hybrid DFT (HSE06) run on wurtzite AlN [P63mc], Hg on Al's site, charge 0, spin 1/2, about C3v symmetry, nucleus: N with 4 Al at 1.89 Å, 2.86 Å from the atom with the most spin, mean of 3 alike finished: ¹⁴N HFC principal value Aii (lowest in magnitude) = 0.80 MHz, nitrogen-14 hyperfine interaction tensor eigenvalue with the middle absolute value = 0.84 MHz, ¹⁴N hyperfine A-tensor eigenvalue with the largest absolute value = 7.16 MHz, core spin-polarisation contribution to the ¹⁴N Fermi contact term = -1.99 MHz
hybrid DFT (HSE06) run on sinoite (Si₂N₂O), Mn_{Si}, charge 0, spin 3/2, about C1 symmetry, nucleus: N with 2 Si at 1.71 to 1.72 Å and 1 Mn at 1.82 Å, 1.82 Å from the atom with the most spin finished: ¹⁴N HFC principal value Aii (lowest in magnitude) = -2.39 MHz, nitrogen-14 hyperfine interaction tensor eigenvalue with the middle absolute value = -5.44 MHz, ¹⁴N hyperfine A-tensor eigenvalue with the largest absolute value = -8.94 MHz, core spin-polarisation contribution to the ¹⁴N Fermi contact term = 0.21 MHz
hybrid DFT (HSE06) run on wurtzite GaN [P63mc], Cd on Ga's site next to Zn on Ga's site, charge -1, spin 1/2, about C1 symmetry, nucleus: N with 3 Ga at 1.92 to 1.93 Å and 1 Zn at 2.02 Å, 3.07 Å from the atom with the most spin finished: ¹⁴N HFC principal value Aii (lowest in magnitude) = 5.90 MHz, nitrogen-14 hyperfine interaction tensor eigenvalue with the middle absolute value = 5.93 MHz, ¹⁴N hyperfine A-tensor eigenvalue with the largest absolute value = 23.7 MHz, core spin-polarisation contribution to the ¹⁴N Fermi contact term = -5.97 MHz